Simulation summary

Within PBEsol, Se substituting for Te (site 1 of 5) in Mg2Cd2ZnTe5 (Cm) (1 in 15) is found to have a substitution energy of -0.64 eV.
Within HSE06, Ag_Cu (site 1 of 2) in ordered CuIn₀.₅Al₀.₅O₂ (Pmma, orthorhombic) (1 out of 8) (remark: doubtful: it includes the strain energy of another functional's geometry) is found to have a substitution energy of 0.76 eV.
Ga substituting for Al in Pt4Pd3Al (C2/m) (1 in 4) was studied in optB88-vdW (remark: doubtful: it includes the strain energy of another functional's geometry), where its substitution energy equals 1.11 eV.
Gd_Cd in zincblende cadmium telluride (1 out of 16) was studied in HSE06 (remark: doubtful: it includes the strain energy of another functional's geometry), where its substitution energy equals -0.55 eV.
Si_Ge (5-fold site) in LaNiGe₃ (I4mm, tetragonal) (1 out of 15) was studied in LDA (remark: doubtful: it includes the strain energy of another functional's geometry), where its substitution energy equals -0.05 eV.
Within HSE06+D3(BJ), Sb_Se (next to 1 Hf and 2 Sn) in Hf₂ZrSn₂Se₁₀ (P1̄, triclinic) (1 out of 20) (remark: doubtful: it includes the strain energy of another functional's geometry) is found to have a substitution energy of 1.60 eV.
Si-site vanadium in chalcopyrite CdSiSb₂ (1 out of 8) was studied in LDA (remark: doubtful: it includes the strain energy of another functional's geometry), where its substitution energy equals 1.24 eV.
Cu_Zn in Zr₃Pd₃Zn₂Al (Cm, monoclinic) (1 out of 12) was studied in HSE06, where its substitution energy equals 0.56 eV.
Within HSE06, P_Sn in stannite CZTS (1 out of 4) (remark: doubtful: it includes the strain energy of another functional's geometry) is found to have a substitution energy of 2.29 eV.
Hf_Ta (site 2 of 3) in Ti₃Ta₃V₂C₄ (P3m1, trigonal) (1 out of 12) was studied in r2SCAN+rVV10 (remark: doubtful: it includes the strain energy of another functional's geometry), where its substitution energy equals -0.14 eV.
Within PET-OMat-S (machine-learned potential), Ga_Zn in Sc₃ZnAl₂ (P4/mmm, tetragonal) (1 out of 4) is found to have a substitution energy of -0.45 eV.
Pb substituting for In in In2Ga2AlAs5 (I-4m2) (1 in 6) was studied in LDA (remark: doubtful: it includes the strain energy of another functional's geometry), where its substitution energy equals 1.40 eV.
Within r2SCAN, Zn_Mg (site 5 of 5) in Mg₁₅Co (P6̄m2, hexagonal) (1 out of 45) (remark: doubtful: the cells may be in different spin or electronic states, so their differences needn't come from the stated change) is found to have a substitution energy of -0.46 eV.
Sb_Se in Ni₃Se₄O₁₀Cl₂ (C2/m, monoclinic) (1 out of 8) was studied in r2SCAN (remark: not the ground state), where its substitution energy equals -0.28 eV.
Within HSE06, Ru_Pb in rocksalt lead(II) sulfide (1 out of 16) (remark: doubtful: it includes the strain energy of another functional's geometry) is found to have a substitution energy of 2.20 eV.
Within r2SCAN, As_Al in CaTi2O4-type magnesium aluminate (1 out of 20) is found to have a substitution energy of 7.52 eV.
Nb substituting for V in ScAgV2O7 (C2) (1 in 6) was studied in r2SCAN, where its substitution energy equals -0.68 eV.
Within PET-OMat-S (machine-learned potential), Ca_Y in cubic Laves phase YCo₂ (1 out of 8) is found to have a substitution energy of 0.83 eV.
Within PBEsol, Si_P (site 2 of 2) in ordered HgGeP₁.₅As₀.₅ (C2, monoclinic) (1 out of 12) is found to have a substitution energy of 0.82 eV.
Within LDA, Ag substituting for Ge in ZrGeO4 (I41/a) (1 in 4) (remark: doubtful: it includes the strain energy of another functional's geometry) is found to have a substitution energy of 7.25 eV.
Within HSE06, Na substituting for Sr in Sr2Al3Sn (R-3m) (1 in 8) (remark: doubtful: it includes the strain energy of another functional's geometry) is found to have a substitution energy of 1.01 eV.
Hf-site vanadium in CrHfAs₂ (P3̄m1, trigonal) (1 out of 8) was studied in PBEsol, where its substitution energy equals 1.44 eV.
Within HSE06, Zn_Mg (next to 1 Al, 4 Cu and 8 Mg) in Mg₂CuAl (P4mm, tetragonal) (1 out of 16) (remark: doubtful: it includes the strain energy of another functional's geometry) is found to have a substitution energy of 0.04 eV.
Within mBEEF, S_Te in zincblende beryllium telluride (1 out of 27) (remark: doubtful: it includes the strain energy of another functional's geometry) is found to have a substitution energy of -0.74 eV.